## Hf3ScTi4Si8 (space group #6), +1.6% biaxial strain in the (001) plane
DFT (PBEsol) results
first-shell Hf bond distance (max.): 2.882 Å
out-of-plane strain ε_⊥ for the (001) orientation: -0.847 %

## Hf3Ta2S2Se8 (space group #8), +1% biaxial strain in the (010) plane
PBE+D3(BJ) results
first-shell Hf bond distance (max.): 2.726 Å
out-of-plane strain ε_⊥ for the (010) orientation: -0.262 %

## HfNb7C2N6 (space group Pmm2), at 5 GPa
DFT (PBE) results
first-shell Hf bond distance (max.): 2.245 Å
relative change in volume ΔV/V_0: -1.631 %

## ordered Hf0.25Ti0.75Si (space group #47), -1% biaxial strain in the (001) plane
DFT (PBE) results
first-shell Hf bond distance (max.): 2.911 Å
out-of-plane strain ε_⊥ for the (001) orientation: 0.888 %